{"formula": "low-density a-InGaZnO4 (ρ = 4.75 g/cm³)", "case": "Zn atom (with a share of the trapped electrons; neighbours O at 1.93, 1.94 and 2.03 Å; nearest metal In at 2.64 Å; 1.99 Å from the defect) at an O vacancy holding one H (charge -1; as H on metal; the missing O was bonded to 1 In, 1 Ga and 1 Zn; nearest metals In at 2.0 Å, Zn at 2.0 Å, Ga at 2.0 Å, Ga at 3.0 Å and Zn at 3.7 Å)", "xc": "r²SCAN", "remark": "not checked against measurements; a learned potential made the glass; it may ionize in a larger cell; metals trap two of the electrons, and in HSE06 such forms are almost never as stable as charge +1; without the cell's charged background, about 0.2 eV higher per unit of positive charge; with the core hole its sign may differ", "ΔE_B(Zn 1s, initial state) with respect to the pristine-film Zn average [eV]": -0.08, "initial-state contribution to the Zn 1s binding energy shift, referenced to the same atom with no defect present [eV]": 0.44}